Computed values

Within LDA, the calcium indium aluminum arsenide CaInAl2As (P3m1) is found to have a density of states within about 0.4 eV of the Fermi level of 0.368 states/eV per atom.

Within r2SCAN, neutral O at an interstitial site (O_i) in tungsten nitride WN (P6_3mc) (calculated in a cell of 36 atoms) is found to have a density of states within about 0.4 eV of the Fermi level of 0.514 states/eV per atom.

Within PBE, a neutral Li antisite on the Pd site (Li_Pd) in intermetallic Li2PdIn (F-43m) (calculated in a cell of 32 atoms) is found to have a density of states within about 0.4 eV of the Fermi level of 0.373 states/eV per atom.

A neutral vacancy on the N sublattice (V_N) in delta′-Ti2N (calculated in a cell of 30 atoms) was studied in WC, where its density of states within about 0.4 eV of the Fermi level equals 0.578 states/eV per atom.

In substituting for Li in LiMg2Ga (Fm-3m) (1 in 8) was studied in r²SCAN+rVV10 (remark: doubtful: the k-mesh, or the interpolation on it, may be too coarse), where its density of states within about 0.4 eV of the Fermi level equals 0.213 states/eV per atom.

Within PBEsol, LiCdPtSn (F-43m) is found to have a density of states within about 0.4 eV of the Fermi level of 0.257 states/eV per atom.

Within PBEsol, Zr substituting for Ca (Zr_Ca) in calcium palladium germanide Ca2Pd3Ge (R-3m) (12.5% Zr doping) is found to have a density of states within about 0.4 eV of the Fermi level of 0.469 states/eV per atom.

Within LDA, a neutral vacancy on the Ti sublattice (v_Ti) in titanium vanadium oxide TiVO4 (Pc) (calculated in a cell of 36 atoms) is found to have a density of states within about 0.4 eV of the Fermi level of 0.222 states/eV per atom, a spin polarisation near the Fermi level of 52.01 %, a net spin moment of the cell of 1.965 μB and a largest spin moment on one atom of 0.729 μB.

The neutral N self-interstitial (N_i) in vanadium molybdenum nitride VMoN2 (P-3m1) (calculated in a cell of 36 atoms) was studied in PBEsol, where its density of states within about 0.4 eV of the Fermi level equals 0.421 states/eV per atom.

B substituting for C (B_C) (site 1 of 3) in monoclinic Nb6C5 (20% B doping) was studied in PBE, where its density of states within about 0.4 eV of the Fermi level equals 0.265 states/eV per atom.

A neutral H interstitial in theta-Al2Cu (I4/mcm) (24-atom cell) was studied in PBE, where its density of states within about 0.4 eV of the Fermi level equals 0.315 states/eV per atom.

Within optB88-vdW, Ge substituting for As (Ge_As) in ordered Cu2Sb0.5As0.5 (P4mm) (1/4 substitution) is found to have a density of states within about 0.4 eV of the Fermi level of 0.312 states/eV per atom.

ordered W0.5Mo0.5Te2 (Pmn2_1) was studied in r²SCAN+D3(BJ)+SOC, where its density of states within about 0.4 eV of the Fermi level equals 0.284 states/eV per atom.

Within r2SCAN, intermetallic Ti2CuAl (P4/mmm) is found to have a density of states within about 0.4 eV of the Fermi level of 0.603 states/eV per atom, a spin polarisation near the Fermi level of 9.34 % and a largest spin moment on one atom of 0.592 μB.

Bi substituting for Te (Bi_Te) (next to 3 Mo) in TaMoSe2Te2 (P3m1) (+1.2% equibiaxial strain parallel to (0001), Bi doping level 25%) was studied in LDA (remark: doubtful), where its density of states within about 0.4 eV of the Fermi level equals 0.605 states/eV per atom.

Within r2SCAN, BaSrSi4 (P2/m) is found to have a density of states within about 0.4 eV of the Fermi level of 0.251 states/eV per atom.

the hafnium aluminum germanide Hf8AlGe3 (P422) was studied in TPSS, where its density of states within about 0.4 eV of the Fermi level equals 0.523 states/eV per atom.

Within r2SCAN, Ti6BSi2 (P-62m) is found to have a density of states within about 0.4 eV of the Fermi level of 0.586 states/eV per atom.

Se substituting for Te (Se_Te) in WTiS2Te2 (P-6m2) (1/8 substitution) was studied in PBE+D3(BJ) (remark: doubtful), where its density of states within about 0.4 eV of the Fermi level equals 0.508 states/eV per atom.

Within revTPSS, Pd (remark: doubtful) is found to have a density of states within about 0.4 eV of the Fermi level of 1.658 states/eV per atom.

La2Sb (I4/mmm) was studied in RPBE, where its density of states within about 0.4 eV of the Fermi level equals 1.130 states/eV per atom.

Within r2SCAN, Ge substituting for Si (site 2 of 2) in TaTi3Si4 (Pmmm) (1 in 16) is found to have a density of states within about 0.4 eV of the Fermi level of 0.536 states/eV per atom.

Within MS2, S substituting for As (S_As) (site 2 of 2) in In3NAs2 (P3m1) (25% S doping) is found to have a density of states within about 0.4 eV of the Fermi level of 0.206 states/eV per atom.

Within PBE, intermetallic MgCuSn (F-43m) (remark: doubtful) is found to have a density of states within about 0.4 eV of the Fermi level of 0.353 states/eV per atom.

Within PBE, a neutral W vacancy in ZrW2 (Fd-3m) (24-atom cell) is found to have a density of states within about 0.4 eV of the Fermi level of 0.763 states/eV per atom.

Within LDA, a neutral Hf antisite on the Zr site (Hf_Zr) in ordered Hf0.5Zr0.5Se1.5Te0.5 (P3m1) (calculated in a cell of 24 atoms) is found to have a density of states within about 0.4 eV of the Fermi level of 0.202 states/eV per atom.

Within AM05, AgCuAl (Imm2) is found to have a density of states within about 0.4 eV of the Fermi level of 0.235 states/eV per atom.

Within PBEsol, a neutral vacancy on the N sublattice (V_N) in In3NPAs (P3m1) (calculated in a cell of 24 atoms) is found to have a density of states within about 0.4 eV of the Fermi level of 0.204 states/eV per atom.

Within PBEsol, a neutral vacancy on the Al sublattice (V_Al) (site 1 of 2) in ordered Al0.75In0.25 (I4/mmm) (calculated in a cell of 36 atoms) is found to have a density of states within about 0.4 eV of the Fermi level of 0.443 states/eV per atom.

A neutral H interstitial in Si2GeSn (P3m1) (32-atom cell) was studied in LDA, where its density of states within about 0.4 eV of the Fermi level equals 0.138 states/eV per atom.

Within LDA, the tungsten molybdenum silicide W2MoSi6 (Fmmm) is found to have a density of states within about 0.4 eV of the Fermi level of 0.134 states/eV per atom.

Within LDA, Ga3AlN3As (P3m1) is found to have a density of states within about 0.4 eV of the Fermi level of 0.146 states/eV per atom.